{"formula": "La4Mn3ZnSi4B12", "sg": "C222", "xc": "r²SCAN", "ΔEf [eV atom⁻¹]": -0.59}
{"formula": "HfFeSi3", "sg": "Amm2", "xc": "r²SCAN", "ΔEf [eV atom⁻¹]": -0.35}
{"formula": "CoRhBi2", "sg": "P-3m1", "xc": "OFR2", "ΔEf [eV atom⁻¹]": 0.04}
{"formula": "YMgCuAs2", "sg": "P3m1", "xc": "r2SCAN+rVV10", "ΔEf [eV atom⁻¹]": -0.98}
{"formula": "SrBiCrTcO6", "sg": "R3", "xc": "r²SCAN", "ΔEf [eV atom⁻¹]": -2.12}
{"formula": "Mg3MoN4", "sg": "Fmm2", "xc": "r²SCAN", "ΔEf [eV atom⁻¹]": -0.87}
{"formula": "VMnB", "sg": "Cmcm", "xc": "r²SCAN", "ΔEf [eV atom⁻¹]": -0.53}
{"formula": "Ag2O (disilver oxide)", "sg": "Fd-3m", "xc": "HSE", "ΔEf [eV atom⁻¹]": 0.03, "expt.": "Ag2O (Pn-3m): formation enthalpy -30.6 kJ/mol (298 K)"}
{"formula": "Au5BO4", "sg": "P1", "xc": "r²SCAN", "ΔEf [eV atom⁻¹]": -0.52}
{"formula": "Li9ZnFe10Se12S8", "sg": "I-4", "xc": "r2SCAN+rVV10", "ΔEf [eV atom⁻¹]": -0.80}
{"formula": "Y2CoSnO6", "sg": "P21/m", "xc": "r2SCAN+U+rVV10", "ΔEf [eV atom⁻¹]": -2.82}
{"formula": "Ru2InSb5", "sg": "P21", "xc": "r2SCAN+rVV10", "ΔEf [eV atom⁻¹]": -0.22}